Simulation summary

crystal & symmetry & case & theory & remark & result \\
\hline
gas-phase bond cleavage in WCl$_{5}$(NiPr$_{2}$)⁻ yielding WCl$_{4}$(NiPr$_{2}$) + Cl⁻ & - & - & ωB97M-V//ωB97X-D3(BJ) & not checked against measurements; far from the other functionals & 0 K dissociation energy 1.98 eV \\
wurtzite AlN & - & Ti–Si complex (TiAl–SiAl), charge 0, spin 1, about C1 symmetry, nucleus: Al with 4 N at 1.84 to 1.90 Å, 3.16 Å from the atom with the most spin & PBEsol on HSE06 geometries & - & e²qQ/h of ²⁷Al -3.28 MHz; ∫(ρ↑ − ρ↓) dV over the atom's Voronoi cell 0.012 electrons \\
zb-Zn$_{0.67}$Mg$_{0.33}$O with 4.17% S on the anion sublattice & - & relaxed lattice parameters and positions (zero stress), one Zn$_{32}$Mg$_{16}$O$_{46}$S$_{2}$ SQS, no configurational averaging & r2SCAN+rVV10 & not checked against measurements & lattice parameter a 4.574 Å \\
single O$_{2}$ molecule in an interstitial position in amorphous 1:5 Ga-Zn oxide & - & mean over sites beside voids & HSE & a learned potential made the glass; not checked against measurements; it may sooner change its charge at most sites; a lower hop is often missed; one hop doesn't show how mobile it is & lowest single-hop migration barrier of O$_{2}$ in charge state 0 1.73 eV \\
clean Ta(110) & - & ordered monolayer of the phosphonic acid C12H24F3O3P (R-PO(OH)2 → RPO3H* + ½ H2, R = 12,12,12-trifluorododecyl), areal density 4.35 nm⁻², 1-molecule supercell & r2SCAN+rVV10 on rev-vdW-DF2 geometries & this kind of calculation missed its lab check; such changes were mostly too negative & work function change upon coating -0.90 eV \\
Ni2Al3 & P-3m1 & Co migration by the vacancy mechanism, on Al's site, paired with a vacancy of Al, rich limits set by the pure elements or spontaneous vacancies, ignoring other compounds & RPBE on r2SCAN geometries & the same calculation in r2SCAN missed its lab check; an upper bound; diffusion in real samples may be far faster & activation energy for diffusion including vacancy formation in the nickel-rich limit 2.50 eV; activation energy for diffusion including vacancy formation in the aluminum-rich limit 3.49 eV \\
Si–Ge bond cleavage in Si(GeH$_{3}$)$_{3}$-GeH$_{3}$ (SiGe cluster model) by OH⁻ and N(CH$_{3}$)$_{4}$⁺ in aqueous solution & - & 3 extra explicit H2O, [preassociated etchant] = 1 M, associative mechanism & ωB97M-V/SMD//B3LYP-D4 & this method missed its lab check & reactant complex (RC) electronic energy relative to infinitely separated reactants -32.0 kJ/mol; relative electronic energy of TS1 (Si–O bond forming, separated reactants = 0) -23.0 kJ/mol; electronic energy of the first intermediate (adduct) relative to the separated reactants -38.6 kJ/mol; electronic energy change from the isolated reactants to the second intermediate (bond cleaved, center bearing a new group) -39.1 kJ/mol; electronic energy change from the separated reactants to transition state 3 (hydrogen transfer) -20.5 kJ/mol; relative electronic energy of the product complex (separated reactants set to zero) -100.4 kJ/mol \\
amorphous indium zinc oxide with an atomic In:Zn ratio of 1:2 & - & O atom (bonded to 1 In and 3 Zn; 3.43 Å from the defect) at interstitial H (charge -1; as a hydroxyl; nearest metals Zn at 2.5 Å, Zn at 2.7 Å, In at 2.8 Å, Zn at 2.8 Å and In at 3.1 Å) & r²SCAN & such values missed their lab check; a learned potential made the glass; it may ionize in a larger cell; metals trap two of the electrons, and in HSE06 such forms are almost never as stable as charge +1; includes a lasting rearrangement of the glass & NQCC C_Q for ¹⁷O -1.21 MHz; η$_{Q}$ 0.46 \\
substrate-free Hf$_{0.5}$Zr$_{0.5}$O$_{2}$ film with a thickness of 6 cation layers, cut parallel to the (100) plane of the polar Pca21 crystal & - & spontaneous polarization along c, Hf and Zr on alternating atomic planes, substitutional NH on O sites at 1 per 26 Å² of each surface & LDA on r2SCAN+rVV10 geometries & not checked against measurements; the bare film is only metastable & reaction energy relative to the bare film per O replaced by NH, with NH$_{3}$ consumed and H$_{2}$O released (negative if favorable) 0.971 eV \\
anatase TiO$_{2}$(001) ALD starting surface with 4.7 terminal hydroxyls (OH) per nm² & - & reaction O-Ti(OMe)3* + H2O → O-Ti(OH)(OMe)2* + MeOH (co-reactant's ligand exchange; following O-H* + Ti(OMe)4 → O-Ti(OMe)3* + MeOH; the grafted Ti is bonded to one O and one OH of the surface), in-plane supercell area 1.28 nm² & r2SCAN+rVV10 & - & Ti-O bond length of the newly formed bond in the product 1.90 Å; H-O bond length of the newly formed bond in the product 1.01 Å \\
amorphous In-Zn oxide (In:Zn = 2:1) & - & O atom (bonded to 3 In and 1 Zn; 3.25 Å from the defect) at an O vacancy (charge 0; the missing O was bonded to 4 In; nearest metals In at 1.7 Å, In at 2.4 Å, In at 2.5 Å, In at 2.8 Å and Zn at 3.7 Å) & LAK on r2SCAN geometries & such values missed their lab check; a learned potential made the glass; includes a lasting rearrangement of the glass & NQCC C_Q for ¹⁷O 1.35 MHz \\
Mo3Al & Pm-3n & C trapped at a vacancy of Mo, C next to 4 Mo and 2 Al, including the vacancy's formation, C taken from CH4 with release of H2, removed Mo referred to the pure element & PBEsol on rescaled r2SCAN geometries & not checked against measurements & solution energy without ZPE correction 5.36 eV; solution energy with zero-point vibrational energy (ZPVE) evaluated at the r2SCAN level 4.78 eV \\
bixbyite Y$_{2}$O$_{3}$ & - & vacancy–Si complex (VO–SiY), charge 0, spin 1/2, on the Y site with 6 O at a mean 2.28 Å, about C1 symmetry, nucleus: O with 1 Si at 1.69 Å and 3 Y at 2.42 to 2.47 Å, 1.69 Å from the atom with the most spin & r2SCAN on HSE06 geometries & this charge is never the stable one; in a test radical the isotropic part was over 25% off the all-electron value & isotropic ¹⁷O hyperfine constant A$_{iso}$ -10.0 MHz; anisotropic part b of the ¹⁷O hyperfine interaction (A∥ = a$_{iso}$ + 2b) -7.17 MHz \\
substitutional F on the O site in amorphous In-Ga-O (In:Ga = 1:1) & - & O site with d(O–Ga) = 1.83 Å and d(O–In) = 2.09, 2.10 Å in the defect-free cell & r²SCAN & a learned potential made the glass; not checked against measurements; one site in one model; includes a lasting rearrangement of the glass & ΔE$_{rxn}$ of O vacancy filling (½F$_{2}$ reference, charge +2 → +1, E$_{F}$ = E$_{C}$, negative when favored) -4.25 eV \\
aqueous [Cu(C9H6NO)(H2O)] & - & T-shaped, singlet, ligand bound by 1 phenolic O and 1 ring N; ligand, in any protonation state: 8-hydroxyquinolinate & ωB97M-V/SMD//B3LYP-D4 with 12 explicit outer waters & - & Σq_IAO(outer H2O) -0.10 e \\
WC & P-6m2 & interstitial N, most stable site, N takes a site of C and pushes that atom out, N next to 1 C, host C displaced off the lattice sites, N taken from N2 gas & RPBE on rescaled r2SCAN geometries & not checked against measurements & solution energy without ZPE correction 4.14 eV; solution energy with zero-point vibrational energy (ZPVE) evaluated at the r2SCAN level 4.23 eV \\
protolytic ligand substitution of RhCl(PF3)2(g) with CH3CH(CH3)OH(g) that produces Rh(CH3CH(CH3)O)(PF3)2(g) and releases HCl(g) & - & - & PBE0-D3(BJ)//ωB97X-D3(BJ) & the same calculation in ωB97M-V missed its lab check on transition metals' reaction enthalpies & enthalpy change from reactants to products at 298 K 77.9 kJ/mol \\
amorphous In-Ga-Zn-O (In:Ga:Zn = 10:1:1) & - & 12 O atoms (those within 4 Å of the defect) at an O vacancy (charge +2; the missing O was bonded to 2 In and 1 Zn; nearest metals Zn at 1.7 Å, In at 2.5 Å, In at 2.6 Å, In at 3.4 Å and In at 3.5 Å) & r²SCAN & not checked against measurements; a learned potential made the glass; without the cell's charged background, about 0.2 eV higher per unit of positive charge & average O 1s XPS binding-energy shift (initial-state approximation, referenced to the same atoms without the defect) 0.18 eV \\
cadmium-doped InAlP$_{2}$ (P-4m2) containing 6.8×10²⁰ cm⁻³ of substitutional Cd_Al (6.25% of that sublattice) & - & ordered alloy, neutral dopants in a periodic supercell, undoped r2SCAN lattice parameters, without SOC & HSE06 on r2SCAN geometries & this method missed its lab check & theoretical doping-induced band gap change between the host-like band edges -0.042 eV \\
α-Al$_{2}$O$_{3}$(0001) bearing 15.3 bridging OH per nm² (hydroxylated) & - & reaction O-H* + Zr(MeCp)2Me(OMe) → O-Zr(MeCp)2(OMe)* + CH4 (first ligand exchange), A$_{cell}$ = 1.37 nm² & r2SCAN+rVV10 & crowded by its periodic images & saddle-point distance R(H···C) of the bond formed in the reaction 1.56 Å; saddle-point distance R(Zr···O) of the bond formed in the reaction 2.46 Å; saddle-point distance R(O···H) of the bond broken in the reaction 1.10 Å; saddle-point distance R(Zr···C) of the bond broken in the reaction 2.49 Å; lower bound on the magnitude of the unstable-mode frequency at the transition state 290 cm^-1 \\
H_i in a-In-Ga-Zn-O (In:Ga:Zn = 1:2:1) & - & 171-atom model no. 5 & HSE06 + transition-state theory with r2SCAN prefactors & a learned potential made the glass; the activation energy is too high, to judge by measurements; the highest saddle's energy is only estimated & log10 of the pre-exponential factor of the diffusion coefficient in cm²/s, q = +1, from 100 to 400 °C -1.5 \\
InGaZnO$_{4}$ in the amorphous phase & - & O atom (bonded to 2 In and 1 Ga; to 2 In, 1 Ga and 1 Zn without the defect; 1.91 Å from the defect) at an O vacancy (charge +2; the missing O was bonded to 2 In and 2 Ga; nearest metals In at 2.2 Å, Ga at 2.3 Å, Ga at 2.4 Å, In at 2.7 Å and Ga at 3.3 Å) & HSE06 on r2SCAN geometries & such values missed their lab check; a learned potential made the glass & NQCC C_Q for ¹⁷O 4.14 MHz \\
the second intermediate in the aqueous cleavage of the Ge-Si bond of Ge(SiH3)2(OH)-SiH3 (a cluster model of SiGe) by water (helped by NH3) & - & 3 further explicit waters, etchant at 1 mol/L, associative path; at this point: with the bond broken and a new group on the center & ωB97M-V/SMD//B3LYP-D4 & - & central Ge atomic charge (IAO) 0.83 e; IAO partial charge of the leaving silicon atom -0.28 e \\
clean Ir(111) & - & C atom (in C10H9Co2O4; bonded to O and Co, and to Ir of the surface; one of 2 alike) of reacted dicobalt hexacarbonyl tert-butylacetylene (split into C10H9Co2O4 (on Ir), 2 × CO (on Ir) and H (on Ir)), adsorbed at a surface density of 0.63 × 10¹⁴ per cm² & r2SCAN ΔSCF on r2SCAN+rVV10 geometries & not checked against measurements; other products may be lower & core-level C 1s binding-energy shift (relative to C bonded to O and Co in gaseous CCTBA, a mean over 6 such atoms, after adding the adsorbate-free surface's work function) -2.07 eV; initial-state part of the C 1s shift (relative to C bonded to O and Co in gaseous CCTBA, a mean over 6 such atoms, after adding the adsorbate-free surface's work function) 0.54 eV; final-state (screening) part of the C 1s shift (relative to C bonded to O and Co in gaseous CCTBA, a mean over 6 such atoms, after adding the adsorbate-free surface's work function) -2.61 eV \\